crystal; symmetry; functional; calculated absorption onset relative to the band gap [eV]; direct-transition absorption onset at α = 10 × 10⁴ cm⁻¹ [eV]; direct optical absorption coefficient α at λ = 589 nm [per μm]; maximum theoretical PV efficiency for a 0.5-micrometer-thick absorber (direct absorption only) [%]
CdHg₂S₃; Cmc2₁; r2SCAN+rVV10 shifted to the HSE06 gap; 0.03; 2.44; 8.4; 30.7